Computed values

RPBE//r²SCAN+rVV10 run on surface of amorphous HfO2, initially clean, with HF adsorbed at an areal density of 5.0 nm⁻², lateral cell area of 1.20 nm² (remark: a rebuilt layer, which a real surface needn't reach; one patch of a glass that a learned potential made) finished: shift of the vacuum level from the unmodified surface (against the potential deep in the slab) = -0.02 eV